First-principles data

ScNi3Ru3P4(20-21) surface (P-6) by RPBE -> E_a(CO(g) dissociative adsorption, RPBE) 0.52 eV, ΔE‡(CO* dissociation, RPBE) 2.59 eV, CO dissociation TS energy (RPBE) 0.52 eV, DFT-RPBE adsorption energy E_ad of molecularly adsorbed CO -2.08 eV, dissociative chemisorption energy of CO with fragments on neighbouring sites at the RPBE level -0.17 eV
MoNiB (Cmcm), (010) surface by RPBE -> E_a(CO(g) dissociative adsorption, RPBE) 0.27 eV, ΔE‡(CO* dissociation, RPBE) 1.62 eV, CO dissociation TS energy (RPBE) 0.27 eV, DFT-RPBE adsorption energy E_ad of molecularly adsorbed CO -1.35 eV, dissociative chemisorption energy of CO with fragments on neighbouring sites at the RPBE level -0.95 eV
TbNi3CuSn (R3m), (0001) surface by RPBE (remark: on the Ni side of (0001), nearest to Ni) -> E_a(CO(g) dissociative adsorption, RPBE) 0.81 eV, ΔE‡(CO* dissociation, RPBE) 2.50 eV, CO dissociation TS energy (RPBE) 0.81 eV, dissociative chemisorption energy of CO with fragments on neighbouring sites at the RPBE level 0.72 eV
MoNiP (P-62m), (11-21) surface by RPBE -> E_a(CO(g) dissociative adsorption, RPBE) 0.25 eV, ΔE‡(CO* dissociation, RPBE) 1.96 eV, CO dissociation TS energy (RPBE) 0.25 eV, DFT-RPBE adsorption energy E_ad of molecularly adsorbed CO -1.71 eV, dissociative chemisorption energy of CO with fragments on neighbouring sites at the RPBE level -1.18 eV